First-principles data

With DFT-HSE06, we obtain for C3GeSi10 (R3m) a D(E) averaged from about 0.4 eV below to about 0.4 eV above EF of 0.082 states/eV per atom. Calculations on scandium aluminum oxide (ScAlO₃) (#221) with DFT-r2SCAN yield an electron band mass of 0.65 m₀. With DFT-r2SCAN, we obtain for CaCd2Al2Se6 (P1) (on the lattice of CaMg2Al2Se6) a lowest zone-center optical phonon frequency (negative if imaginary) of 40.63 cm-1, a one-third of the trace of the high-frequency dielectric tensor of 5.235 and a mean long-wavelength refractive index of 2.288. Calculations on intermetallic Ti₅Ru (#65) with MACE-MPA-0 (machine-learned potential) (remark: without LO-TO splitting) yield a top zone-centre optical mode of 224 cm-1. With DFT-r2SCAN, we obtain for MoSi₅C₆ (#156) a volume per atom of 10.8 Å^3/atom. With DFT-HSE06, we obtain for BaSr2ZnSi2O8 (P-3m1) a density of 5.041 g cm⁻³, a nearest-neighbor distance averaged over all atoms of 1.849 Å, a unit-cell edge length a of 5.518 Å, a unit-cell parameter c of 7.021 Å and an average of the 6 shortest interatomic distances from the Zn site of 2.106 Å. In the lab, Ni3Al (Pm-3m) shows a saturation moment per atom of 0.0575 μB (L12). With DFT-HSE06, we obtain for γ′-Ni3Al (Pm-3m) a magnetization M of 0.30 μB/atom. Calculations on CoPdGe2Si2 (R-3m) with PET-OMat-S (machine-learned potential) (remark: without LO-TO splitting) yield a top zone-centre optical mode of 317 cm-1.